Simulation summary

Si₀.₇₈Y₀.₁₆Ca₀.₀₆O₀.₅₈₉N₀.₈₄₇ glass by r2SCAN with HSE06's shift (remark: a learned potential made the glass) => calculated E_Tauc 4.78 eV, refractive index at 633 nm 1.911
49.3Al₂O₃-50.7SiO₂ glass (mol%) by r2SCAN with HSE06's shift (remark: a learned potential made the glass) => calculated E_Tauc 5.93 eV, refractive index at 633 nm 1.620
43.9Ta₂O₅-56.1BaO glass (mol%) by r2SCAN with HSE06's shift (remark: a learned potential made the glass) => calculated E_Tauc 5.11 eV, refractive index at 633 nm 1.922
62SiO₂-22TiO₂-16CaO glass (mol%) by r2SCAN with HSE06's shift (remark: a learned potential made the glass) => calculated E_Tauc 4.67 eV, refractive index at 633 nm 1.703
Al₀.₇Ba₀.₃O₀.₈₂₂N₀.₃₅₂ glass by r2SCAN with HSE06's shift (remark: a learned potential made the glass) => calculated E_Tauc 3.96 eV, refractive index at 633 nm 1.850
78TiO₂-22ZrO₂ glass (mol%) by r2SCAN with HSE06's shift (remark: a learned potential made the glass) => calculated E_Tauc 4.10 eV, refractive index at 633 nm 2.375
Si₀.₆₇B₀.₃₃O₀.₉₅₆N₀.₅₈₆ glass by r2SCAN with HSE06's shift (remark: a learned potential made the glass) => calculated E_Tauc 5.02 eV, refractive index at 633 nm 1.680
amorphous Si59Al24Ba17 oxide by r2SCAN with HSE06's shift (remark: a learned potential made the glass) => calculated E_Tauc 6.60 eV, refractive index at 633 nm 1.569
51HfO₂-27TiO₂-22SiO₂ glass (mol%) by r2SCAN with HSE06's shift (remark: a learned potential made the glass) => calculated E_Tauc 4.40 eV, refractive index at 633 nm 2.026
82.3HfO₂-13.5SiO₂-4.2Al₂O₃ glass (mol%) by r2SCAN with HSE06's shift (remark: a learned potential made the glass) => calculated E_Tauc 5.49 eV, refractive index at 633 nm 1.985
melt-quenched amorphous Al-Hf-Ba-O-N (cation ratio Al:Hf:Ba = 84:11:5, N/(N+O) = 0.13) by r2SCAN with HSE06's shift (remark: a learned potential made the glass) => calculated E_Tauc 5.08 eV, refractive index at 633 nm 1.799
73.4SiO₂-26.6Al₂O₃ glass (mol%) by r2SCAN with HSE06's shift (remark: a learned potential made the glass) => calculated E_Tauc 6.48 eV, refractive index at 633 nm 1.508